First-principles data

rMGGAC gives a (010)-oriented film of thallium(I) fluoride (about 9 Å thick, with Cs for the outermost Tl) an electron affinity χ of 0.40 eV. r²SCAN+D3(BJ) predicts that an Al-for-Ti substitution in TiSn3S2Se6 (#156) (1 in 4) has a cell length a of 3.731 angstrom, a cell length c of 24.24 angstrom, an average bond length at the dopant site (6 nearest neighbors) of 2.574 angstrom and a volume change per atom of -0.321 %. MS2 predicts that a neutral Ge vacancy (site 6 of 6) in Ge5Si2 (Imm2) (28-atom cell) has a computed gap between the highest occupied and lowest unoccupied levels of 0.000 eV. BEEF-vdW gives Pt substituting for Rh (site 1 of 2) in MoRh2 (Pnma) (1 in 16) (remark: doubtful: it includes the strain energy of another functional's geometry) a substitution energy of -0.12 eV.